DFT results

Calculations on BiScO4 in Cmmm ((010)-plane biaxial strain: -0.5%) with evGW0@r2SCAN yield a calculated band gap of 2.23 eV. Calculations on BiCs4PO5 in Cm with AM05 (remark: doubtful) yield a harmonic mean of the directional hole effective masses of 3.315 m0. With r2SCAN, we obtain for Pt2YGe2 in P4/nmm (with the lattice vectors of UPt2Ge2) a density of states within about 0.2 eV of the Fermi energy of 0.488 states/eV per atom. With HSE06+D3, we obtain for GaAlN2 in P-3m1 a calculated band gap of 3.64 eV. Calculations on Mo2W3Ta3 in Immm (ε_[001] = -2.4%, uniaxial) with HSE06 yield a calculated band gap of 0.00 eV. With PBEsol, we obtain for Ir4La2Mg3Ca in C222 an enthalpy of formation of -0.35 eV atom⁻¹. Calculations on SnZrPb2O6 in Pmm2 with HSE06 yield a calculated Eg^dir of 3.956 eV and a harmonic mean of the directional hole effective masses of 0.895 m0. With MACE-MPA-0 (machine-learned potential), we obtain for Ti3Fe2Co in Cm an atomic volume of 13.5 A^3/atom. With rVV10, we obtain for W6TaHfS12Se4 in Imm2 (under 2 GPa pressure) an atomic volume of 19.1 A^3/atom. With WC, we obtain for a two-dimensional crystal of ReMoSe4 (uniaxial strain of +1% parallel to the shortest primitive vector) a density of states within about 0.2 eV of the Fermi energy of 0.462 states/eV per atom, an elastic strain energy of 0.975 meV/atom and a uniaxial stress (tension positive) of 0.891 N/m. With PBEsol, we obtain for MnFe5Cd4 in P4/mmm a spin polarization around the Fermi energy of -19.08 %, a maximum site-projected spin moment of 2.569 Bohr magnetons and an orbital part of the moment on the most strongly magnetic element of 0.070 Bohr magnetons. With r2SCAN+D3(BJ), we obtain for CH7N7O4 in Pc ((001)-plane biaxial strain: -3%) a maximum first-shell O–neighbour separation r_max of 1.247 Å.